orthorhombic Hf0.5Zr0.5O2(100) on amorphous SiO2, Zr atom (bonded to 7 O at 2.09 to 2.64 Å and 1 H at 2.15 Å; bonded to the added H; 3.6 Å into the orthorhombic Hf0.5Zr0.5O2 from the interface) at interstitial H (charge -1; 4.1 Å into the orthorhombic Hf0.5Zr0.5O2 from the interface) in a stack
functional: r2SCAN ΔSCF on HSE06 geometries
remark: atoms' shifts narrowly missed their lab check; one small model of the interface; the alloy is an ordered stand-in
core-level Zr 3d binding-energy shift (relative to the mean line inside the orthorhombic Hf0.5Zr0.5O2 without the defect): -0.25 eV

monoclinic ZrO2 (space group P21/c), C on O's site next to interstitial H, charge -1, on the O site with 4 Zr at 2.15 to 2.27 Å, atom: Zr with 6 O at 2.04 to 2.34 Å, 1 C at 2.19 Å and 1 H at 2.22 Å, 2.2 Å from the defect
functional: r2SCAN ΔSCF
remark: such values missed their lab check, which had only other elements
Zr 3d core-level shift relative to the perfect crystal: -0.99 eV
initial-state contribution to the Zr 3d core-level shift relative to the perfect crystal: -0.71 eV
final-state term of the Zr 3d CLS (referenced to the defect-free bulk): -0.28 eV

HZO (HfZrO<sub>4</sub>) (space group No. 7), complex of a substitutional Al impurity at the Hf site and H in an interstitial position, polar orthorhombic phase, Hf and Zr in alternate (001) planes, charge -2, atom: Zr with 1 H at 1.97 Å and 7 O at 2.04 to 2.39 Å, 2.0 Å from the defect
functional: r2SCAN ΔSCF
remark: such values missed their lab check, which had only other elements
Zr 3d core-level shift relative to the perfect crystal: -0.61 eV
initial-state contribution to the Zr 3d core-level shift relative to the perfect crystal: -0.43 eV
final-state term of the Zr 3d CLS (referenced to the defect-free bulk): -0.18 eV